Simulation summary

## Al4AsGaSb4 (11-20) (R3m, #160), 6.4 Å film
r2SCAN+D3(BJ) results
electron affinity (EA): 4.8 eV